First-principles data

lone Bi ad-atom on Au(100) by RPBE (remark: the same calculation in r2SCAN+rVV10 missed its lab check on metal adatoms) -> adsorption energy from the free atom (negative if bound) -2.793 eV
a single Pt adatom on Ta(110) under 1.5% of biaxial tension by r2SCAN+rVV10 (remark: this method missed its lab check on metal adatoms) -> adsorption energy from the free atom (negative if bound) -7.594 eV
a single Mn adatom on Al(111) under 1.5% of biaxial tension by r2SCAN+rVV10 (remark: this method missed its lab check on metal adatoms) -> adsorption energy from the free atom (negative if bound) -2.168 eV
single V atom adsorbed on Si(111) with a monolayer of F (one atop each top-layer Si atom) by r2SCAN+rVV10 (remark: this method missed its lab check on metal adatoms; an idealized termination) -> adsorption energy from the free atom (negative if bound) -2.209 eV
lone Ge ad-atom on Cu(111) by PBEsol (remark: not checked against measurements) -> adsorption energy from the free atom (negative if bound) -3.943 eV
one Mn adatom on strained Pt(111) (ε<sub>xx</sub> = ε<sub>yy</sub> = +3%) by RPBE (remark: the same calculation in r2SCAN+rVV10 missed its lab check on metal adatoms; the program warned about an electronic state) -> adsorption energy from the free atom (negative if bound) -3.628 eV
single nitrogen adatom supported on monolayer SnS<sub>2</sub> in the 1T phase by HSE06+D3(BJ)//r2SCAN+rVV10 (remark: not checked against measurements; the adatom is metastable, as it's lower once it enters or rearranges the surface) -> adsorption energy from the free atom (negative if bound) -2.017 eV